orthorhombic Al₂PdYb (Cmcm) | r2SCAN | calculated band gap after filling with hydrogen: 0.00 eV
hexagonal CuGdSi (P6̄m2), element: H | r2SCAN | calculated band gap after filling with hydrogen: 0.00 eV
orthorhombic Cu₃Ti (Pmmn) | r2SCAN | calculated band gap after filling with hydrogen: 0.00 eV